DFT results

## m-HfO2, defect pair of the oxygen self-interstitial and hafnium-site zirconium (O_i–Zr_Hf), charge +1, spin 1/2, about C1 symmetry, nucleus: O with 2 Hf at 2.06 to 2.13 Å, 1 Zr at 2.10 Å and 1 O at 2.20 Å, 2.2 Å from the atom with the most spin
DD-PBE0 on HSE06 geometries results
remark: this charge is never the stable one
isotropic ¹⁷O hyperfine coupling a: -31.8 MHz
axial ¹⁷O hyperfine coupling b (A∥ = a + 2b): -33.1 MHz
quadrupole coupling eQVzz/h of ¹⁷O: -2.12 MHz
net spin on the atom (in its Voronoi cell): 0.195 electrons